First-principles data

At the PET-OMat-S (machine-learned potential) level, Na3BSe3 (C2/c) shows a Debye temperature from elastic constants of 211.7 K.

According to WC, Pb2TeS (P4/mmm) has a V/N of 30 Å³/atom.

According to rev-vdW-DF2, the point defect Mo_{Se}^× (site 1 of 7) in Nb2Mo2SSe7 (P3m1) (36-site supercell) has a DOS near EF (about ±0.4 eV) of 0.527 states/eV per atom.

According to PBEsol, Cd4ZnSe5 (Cm) has a density of 5.643 g cm⁻³, a mean NN distance of 2.554 Å, a lattice constant a of 14.03 Å, a b-axis lattice constant of 4.221 Å, a c-axis length of 10.37 Å and a cell angle beta (conventional cell) of 119.3 deg.

At the r2SCAN level, the point defect V_{F}^× in aluminum fluoride (AlF3) (Pm-3m) (32-site supercell) shows a maximum atom-resolved spin moment of 0.076 μB.

According to PBEsol, RuNbO4 (Cmmm) has a lattice constant a of 6.495 Å, a b-axis lattice constant of 6.597 Å, a c-axis length of 3.093 Å, a density of 6.465 g cm⁻³, a mean NN distance of 1.997 Å and a minimum distance between any two atoms of 1.991 Å.

At the PBE level, the point defect Si_{In} (next to 1 As and 3 P) in InGaPAs (Cm) (1 in every 9 substituted) shows a lattice constant a of 13.62 Å, a b-axis lattice constant of 4.125 Å, a c-axis length of 11.68 Å, an average of the 4 shortest interatomic distances from the doping site of 2.342 Å and a change in average atomic volume of -0.891 %.

At the HSE06@PBE level, a (110)-oriented surface of tetragonal silicon disulfide (I-42d) (6.0 Å thick film) shows an EA of 4.2 eV.

According to PBE, the (111) surface of Co (Fm-3m) (6.0 Å film) has a net spin moment of 1.7 μB per atom.

At the PET-OMat-S (machine-learned potential) level, sodium tetrathiostannate (Na4SnS4) (P-421c) shows a V/N of 25 Å³/atom.

According to PBEsol, the point defect S_{N} (next to 6 Sc) in YSc5GaN7 (Cm) (x_S = 7.14%) has a theoretical largest energy gap near the Fermi level of 0.207 eV and a theoretical highest occupied to lowest unoccupied eigenvalue gap of 0.000 eV.

According to r2SCAN, the point defect N_{S} (site 1 of 3) in Sn2PtS6 (P-3m1) (1 in every 24 substituted) has a maximum atom-resolved spin moment of 0.618 μB.

At the PBE+D3 level, a sheet of CdGeBr6 (R3) (3 layers) (remark: doubtful) shows an E_vac − E_VBM of 6.8 eV.

According to PBE, InGa2AlSb2As2 (Cm) has a V/N of 28 Å³/atom.

According to r2SCAN, a sheet of In2Sb4Se6Te3 has an EA of 5.1 eV.

At the PBEsol level, NaLi2Sc3N3Cl3 (Cm) shows a V/N of 15 Å³/atom.